DFT results

DFT (r2SCAN) predicts that a crystalline W3Ca electrode on Al2O3, with 4.5 O/nm² at the interface (remark: a learned potential made the glass) has a metal work function after separation from the dielectric of 3.220 eV and a rigid work of separation of 3.207 J m-2.

r2SCAN+rVV10 predicts that P4/nmm ZrSiSe(001) on Fm-3m ThP(100) has an ideal work of separation (W_sep) of 1.03 J m-2, a minimum distance across the interface d_min of 3.00 Å and a work function of ZrSiSe minus that of ThP of 2.06 eV.

r2SCAN+rVV10 predicts that a CuInTe2(103) [I-42d]/CuGaTe2(103) [I-42d] stack, fit 2 (remark: not checked against measurements) has a VBM of CuInTe2 relative to CuGaTe2 of -0.04 eV and a CBM of CuInTe2 relative to CuGaTe2 of -0.36 eV.

r2SCAN+rVV10 with HSE06 band edges predicts that a BeTe(110) [F-43m]/AgInO2(01-12) [R-3m] stack has a VBM of BeTe relative to AgInO2 of 1.55 eV and a CBM of BeTe relative to AgInO2 of 2.31 eV.

hybrid DFT (HSE06) gives an AgGaS2(110) [I-42d]/CdSiAs2(110) [I-42d] stack (remark: this method missed its lab check) a VBM of AgGaS2 relative to CdSiAs2 of -0.90 eV and a CBM of AgGaS2 relative to CdSiAs2 of -0.08 eV.

r2SCAN+rVV10 predicts that ZnTe(110) [F-43m] grown on InGaSb2(100) [P-4m2] [zincblende (110)], fit 2 has an ideal work of adhesion of 0.98 J m-2, a closest atomic contact across the interface of 2.62 Å and an interface dipole energy of 0.12 eV.

hybrid DFT (HSE06) gives Ir in place of Ni at the interface of NiSi2(001) on Si(001) (1.69×10¹⁴ per cm²) (remark: an idealized interface; the same calculation in r2SCAN failed its lab check) a site energy for Ni-site substitution in the third atomic plane of NiSi2 (referenced to the main interfacial site) of 0.00 eV and an energy for Ni-site substitution in the NiSi2 interior with respect to the main interfacial site of -0.15 eV.

r2SCAN with HSE06 band edges gives Co2P on β-Ga2O3(100) (remark: this method failed its lab check) an n-SBH of 1.43 eV and a p-SBH of 2.76 eV.

r2SCAN+rVV10 with HSE06 band edges gives the Mg(0001)/Hf-terminated SrHfO3(101) (orthorhombic perovskite structure) interface an n-SBH of 1.39 eV.

DFT (r2SCAN) predicts that a crystalline Pt3W electrode on Al2O3, with 2 O/nm² at the interface (remark: a learned potential made the glass; this method failed its lab check) has an effective work function (EWF) of 5.839 eV.

r2SCAN+rVV10 with HSE06 band edges predicts that a CsHgF3(100) [Pm-3m]/NaO(10-10) [P-62m] stack has a VBM of CsHgF3 relative to NaO of -1.39 eV and a CBM of CsHgF3 relative to NaO of -3.03 eV.

DFT (r2SCAN) gives PdSi on Si(111), with segregated In an interfacial energy of 0.86 J m-2.

r2SCAN+rVV10 with HSE06 band edges predicts that Fd-3m La2Hf2O7(110) on R3m GeTe(11-20) has a VBM of La2Hf2O7 relative to GeTe of -3.13 eV and a CBM of La2Hf2O7 relative to GeTe of 2.07 eV.

hybrid DFT (HSE06) predicts that Zr in place of Co at the interface of CoSi2(001) on Si(001), with half a plane of Co (1.69×10¹⁴ per cm²) (remark: another sort of site lies lower; the contact is strongly strained; a lone dopant may differ; an idealized interface; the same calculation in r2SCAN failed its lab check) has a bulk-to-interface segregation energy ΔE_seg (CoSi2 bulk reference) of -2.05 eV.

r2SCAN+rVV10 predicts that SrMg(100) [Pm-3m] grown on BaAgSb(10-10) [P63/mmc] (remark: this method failed a lab check: work of separation) has an ideal work of separation (W_sep) of 1.02 J m-2.

r2SCAN+rVV10 predicts that TiSi2(111) [Fddd] grown on BaNb2O6(001) [C2221] (remark: this method failed a lab check: work of separation) has an ideal work of separation (W_sep) of 1.21 J m-2.

DFT (r2SCAN) predicts that ZrC on GaP(110) has an interfacial energy of 0.91 J m-2.

HSE06+SOC predicts that Al0.6875Ga0.3125Sb/AlAs0.125Sb0.875 on InAs(001) has a CBM of AlAs0.125Sb0.875 relative to Al0.6875Ga0.3125Sb of -0.026 eV, a VBM of Al0.6875Ga0.3125Sb relative to AlAs0.125Sb0.875 of 0.224 eV, a calculated band gap E_g of Al0.6875Ga0.3125Sb of 1.298 eV and a calculated band gap E_g of AlAs0.125Sb0.875 of 1.497 eV.

DFT (r2SCAN) predicts that YSi on AlGaN2(000-1) has an interfacial energy of 0.49 J m-2.

r2SCAN+rVV10 predicts that Cmcm TiSi2(021) on R-3c LaAlO3(11-20) has a minimum distance across the interface d_min of 1.71 Å and an interface dipole potential of 1.56 eV.

r2SCAN with HSE06 band edges gives crystalline Ta3TiN4 on amorphous ZrO2 with 7 O/nm² between them (remark: a learned potential made the glass; doubtful) a p-SBH of 3.133 eV.

r2SCAN+rVV10 predicts that Pd(111) on HfO2(100) (polar orthorhombic hafnia structure) has an interfacial separation of 1.72 Å.

a dielectric-dependent hybrid+SOC predicts that the β-(AlxGa1−x)2O3 (x = 0.375)/β-Al1.25In0.5Ga0.25O3 heterojunction (substrate: β-Al1.25In0.5Ga0.25O3(001)) has a CBM of β-Al1.25In0.5Ga0.25O3 relative to β-Al0.75Ga1.25O3 of -0.115 eV, a calculated band gap E_g of β-Al0.75Ga1.25O3 of 5.608 eV and a calculated band gap E_g of β-Al1.25In0.5Ga0.25O3 of 5.581 eV.

r2SCAN+rVV10 predicts that Cu(100) [Fm-3m] grown on LuNbO4(010) [C2/c] (remark: this method failed a lab check: work of separation) has an ideal work of separation (W_sep) of 0.83 J m-2.

DFT (r2SCAN) predicts that Au on β-Ga2O3(-201) has an interfacial energy of 1.59 J m-2.

r2SCAN with HSE06 band edges gives NiAs on Ge(110) (remark: this method failed its lab check) an n-SBH of 0.58 eV and a p-SBH of 0.07 eV.

r2SCAN+rVV10 gives InSe(0001) [P-6m2] grown on SnSe2(0001) [P-3m1] an ideal work of separation (W_sep) of 0.27 J m-2, a minimum distance across the interface d_min of 3.76 Å and an interface dipole potential of 0.00 eV.

r2SCAN+rVV10 predicts that RbSmO2(10-14) [R-3m] grown on Cs2S3(110) [Cmc21] has an ideal work of separation (W_sep) of 0.25 J m-2, a minimum distance across the interface d_min of 2.96 Å and an interface dipole potential of -0.15 eV.

r2SCAN+rVV10 with dielectric-dependent hybrid r2SCAN band edges gives a CdSe(110) [F-43m]/CdS(110) [F-43m] stack (remark: this method missed its lab check) a CBM of CdSe relative to CdS of -0.18 eV.

r2SCAN+rVV10 gives Cmcm ScGe2(010) on Fm-3m LaMg3(100) an ideal work of separation (W_sep) of 2.62 J m-2, a minimum distance across the interface d_min of 2.93 Å and a work function of ScGe2 minus that of LaMg3 of 1.96 eV.

r2SCAN+rVV10 with HSE06 band edges gives ZnSnAs2(110) [I-42d] with a FeCo(110) [Pm-3m] overlayer (remark: this method failed a lab check: a barrier's change between two metals on one substrate) an n-SBH of -0.07 eV and a p-SBH of 0.71 eV.

r2SCAN+rVV10 gives the Pt3Sn(111)/VN(001) (rock salt structure) interface a separation work of 1.83 J m-2, an interfacial work of adhesion (bounded above by 2γ of the metal) of 1.83 J m-2, a contact angle of 86 degrees and an interfacial separation of 2.27 Å.